niobium oxide diiodide (NbOI2) (space group C2, No. 5), at 600 K / r2SCAN+rVV10 / frequency ω at which the normalized cumulative κ_L of 100 nm grains reaches 50%: 70 cm^-1 / frequency ω at which the normalized cumulative κ_L of 100 nm grains reaches 90%: 572 cm^-1
Zn3MnS4 (space group P3m1), at 300 K / r2SCAN / frequency ω at which the normalized cumulative κ_L of 100 nm grains reaches 50%: 70 cm^-1 / frequency ω at which the normalized cumulative κ_L of 100 nm grains reaches 90%: 138 cm^-1
B2 potassium bromide, at 300 K / r2SCAN+rVV10 / frequency ω at which the normalized cumulative κ_L of 100 nm grains reaches 50%: 62 cm^-1 / frequency ω at which the normalized cumulative κ_L of 100 nm grains reaches 90%: 93 cm^-1
La4CuO7 (space group C2/m, No. 12), at 300 K / r2SCAN / frequency ω at which the normalized cumulative κ_L of 100 nm grains reaches 50%: 71 cm^-1 / frequency ω at which the normalized cumulative κ_L of 100 nm grains reaches 90%: 264 cm^-1
Gd2IrO6 (space group P2_12_12_1, No. 19), at 300 K / r2SCAN / frequency ω at which the normalized cumulative κ_L of 100 nm grains reaches 50%: 51 cm^-1 / frequency ω at which the normalized cumulative κ_L of 100 nm grains reaches 90%: 125 cm^-1
Cu2Cr3SnS8 (space group R-3m), at 300 K / r2SCAN / frequency ω at which the normalized cumulative κ_L of 100 nm grains reaches 50%: 66 cm^-1 / frequency ω at which the normalized cumulative κ_L of 100 nm grains reaches 90%: 161 cm^-1
Y3Mg2TiS8 (space group R-3m, No. 166), at 300 K / r2SCAN / frequency ω at which the normalized cumulative κ_L of 100 nm grains reaches 50%: 63 cm^-1 / frequency ω at which the normalized cumulative κ_L of 100 nm grains reaches 90%: 174 cm^-1
AgCrSnSe2S2 (space group Imm2, No. 44), at 300 K / r2SCAN / frequency ω at which the normalized cumulative κ_L of 100 nm grains reaches 50%: 40 cm^-1 / frequency ω at which the normalized cumulative κ_L of 100 nm grains reaches 90%: 106 cm^-1
YLF (YLF), at 600 K / r2SCAN / frequency ω at which the normalized cumulative κ_L of 100 nm grains reaches 50%: 70 cm^-1 / frequency ω at which the normalized cumulative κ_L of 100 nm grains reaches 90%: 270 cm^-1
Ba3MnTi2O9 (space group P6_3mc, No. 186), at 600 K / r2SCAN+U / frequency ω at which the normalized cumulative κ_L of 100 nm grains reaches 50%: 63 cm^-1 / frequency ω at which the normalized cumulative κ_L of 100 nm grains reaches 90%: 252 cm^-1
InV(PO4)2 (space group C2/m, No. 12), at 600 K / r2SCAN+U / frequency ω at which the normalized cumulative κ_L of 100 nm grains reaches 50%: 96 cm^-1 / frequency ω at which the normalized cumulative κ_L of 100 nm grains reaches 90%: 292 cm^-1
Ca3SeS2 (space group P-3m1, No. 164), at 600 K / r2SCAN / frequency ω at which the normalized cumulative κ_L of 100 nm grains reaches 50%: 106 cm^-1 / frequency ω at which the normalized cumulative κ_L of 100 nm grains reaches 90%: 193 cm^-1
BaAgAuGeS4 (space group C2), at 300 K / r2SCAN+rVV10 / frequency ω at which the normalized cumulative κ_L of 100 nm grains reaches 50%: 32 cm^-1 / frequency ω at which the normalized cumulative κ_L of 100 nm grains reaches 90%: 83 cm^-1
Sm3Au3Bi4 (space group I-43d, No. 220), at 300 K / r2SCAN+rVV10 / frequency ω at which the normalized cumulative κ_L of 100 nm grains reaches 50%: 30 cm^-1 / frequency ω at which the normalized cumulative κ_L of 100 nm grains reaches 90%: 81 cm^-1
BaBiO2I (space group Cmcm), at 300 K / r2SCAN / frequency ω at which the normalized cumulative κ_L of 100 nm grains reaches 50%: 49 cm^-1 / frequency ω at which the normalized cumulative κ_L of 100 nm grains reaches 90%: 321 cm^-1
strontium thiogallate (SrGa2S4) (space group I422, No. 97), at 600 K / r2SCAN / frequency ω at which the normalized cumulative κ_L of 100 nm grains reaches 50%: 81 cm^-1 / frequency ω at which the normalized cumulative κ_L of 100 nm grains reaches 90%: 163 cm^-1